DFT results

tetragonal LiAlO₂(001) (P4₁2₁2), 6.3 Å film; DFT-PBE (remark: doubtful: it includes the strain energy of another functional's geometry); surface energy 1.6 J/m2
orthorhombic Ga₃AsSb₂(010) (Imm2), 12.9 Å film; MACE-MPA-0 (machine-learned potential); surface energy 0.4 J/m2
trigonal HfSiC₂(11-20) (P3m1), 8.3 Å film; DFT-PBE; ionization energy 3.9 eV
monoclinic ordered W₀.₅Mo₀.₅Si₂ (P2), Ge-on-Si substitution (site 4 of 8), 1 in 24; DFT-PBEsol; calculated gap between filled and empty levels 0.000 eV
orthorhombic BaH₂(001) (Pnma), 3.9 Å film; HSEsol; calculated smallest direct gap 3.451 eV
In2PAs (R3m), (11-20) surface, 8.6 Å film; DFT-PBE; electron affinity 4.1 eV
ZrO2 (P42/nmc), (100) surface, 7.2 Å film; DFT-PBEsol; electron affinity 2.4 eV; vs expt.: ZrO2 (phase not stated): electron affinity = 2.4 eV
monoclinic HfGeO₄(001) (P2/c), 9.9 Å film; HSEsol; ionization energy 7.0 eV
monoclinic NiFe(100) (C2/m), 8.2 Å film; DFT-PBE; surface energy 2.0 J/m2
trigonal KAlGeO₄ (P31c), Si-on-Al substitution, 25% Si; DFT-PBE (remark: doubtful: the moment doesn't fit the electron count, so bands are partly filled on this k-mesh); net spin moment of the cell 0.875 μB; largest spin moment on one atom 0.339 μB
orthorhombic ordered AlP₀.₆As₀.₄ (Imm2); PBE+D3(BJ) (remark: doubtful); mean electron mass 0.34 m_e
orthorhombic Na₄Ag₃AuTe₂Se₂ (Fmm2); DFT-PBEsol; density 6.189 g/cm³; mean distance to the nearest neighbour 2.874 Å; lattice constant a 8.672 Å; lattice constant b 8.695 Å; lattice constant c 14.60 Å; mean distance from Ag to its 12 nearest neighbours 3.051 Å
trigonal In₂AlP₃(10-10) (P-3m1), 13.2 Å film; DFT-r2SCAN; work function 4.7 eV
triclinic MgZnSi₂P₃N (P1); DFT-PBE; energy of formation -0.4 eV/atom
Mg2Zn2SnSiO8 (Imm2); MACE-MPA-0+D3(BJ) (machine-learned potential); transverse speed of sound in a polycrystal 3.559 km/s; elastic Debye temperature 538.0 K
L12 PtFe₃(111), 8.6 Å film; DFT-PBE; work function 4.8 eV